Computed values

* Nb at the Σ9 (221)[1-10] symmetric tilt grain boundary in bcc Mo, most stable site, one solute atom per 0.89 nm²: r²SCAN nearest Mo neighbour distance from the Nb solute 2.74 Å, net atomic charge of the Nb solute (Bader) 0.83 e, Voronoi volume of the Nb solute 19.3 Å³
* 2H-molybdenum(IV) sulfide, Cl–H complex (Cl_S–H_i), 2H polytype, at the measured lattice, charge 0, Cs symmetry, local vibrational mode: the highest of 5, mainly a stretch of Mo-H: HSE06 ν_harm 2182 cm^-1